First-principles data

Q: What does r2SCAN on r2SCAN+rVV10 geometries give for a surface Ta atom (bonded to 3 N, and to Mo of the adsorbate; level with the adsorbate-free surface's top heavy atom) beside reacted MoCl5 (split into Cl2Mo (on Ta) and 3 × Cl (on Ta)) on bare θ-TaN(0001), ending in Ta (1.12 nm⁻² coverage) (remark: the surface is metastable, as it has a lower form; other products may be lower)?
A: The initial-state Bader charge of Ta (no core hole) is 0.85 e and the QTAIM charge of Ta in the presence of the core hole, including the hole's charge is 0.13 e.